Simulation summary

[HSE] Ba3S6Sc2 [I4/mmm], in the Ba3Lu2S6 lattice: calculated energy band gap = 2.18 eV
[r²SCAN] KPtO6I [P312]: calculated energy band gap = 2.60 eV
[r2SCAN+D3(BJ)-ATM] Ga2O3 [R3m]: calculated energy band gap = 2.75 eV; vs experimental value: Ga2O3 (C2/m): band gap = 4.8 eV
[DSH] Te4AsP3I4 [P3m1]: calculated energy band gap = 1.20 eV
[N12-SX] Hf2Se4SnTe2 [P3m1], in the Hf2TiSe4Te2 lattice: calculated energy band gap = 0.00 eV
[AM05] AgKO2 [C2/c], +1.5% equibiaxial strain in (001): calculated energy band gap = 1.25 eV
[r2SCAN+D3(BJ)] SSe3SnV [Cm]: calculated energy band gap = 0.00 eV
[WC] CsInO2 [R-3m]: calculated energy band gap = 2.19 eV